{"formula": "La2Ni4CuSb3", "sg": "P-4m2", "xc": "DFT (r2SCAN)", "ρλ along the worst axis [×10⁻¹⁶ Ω m²]": 57.2}
{"formula": "LiPb2GaBr6", "sg": "R3", "xc": "hybrid DFT (HSE06)", "calculated min. direct gap [eV]": 3.31, "calculated E_gap with SO coupling [eV]": 2.23, "calculated lowest direct bandgap including spin-orbit interaction [eV]": 2.50}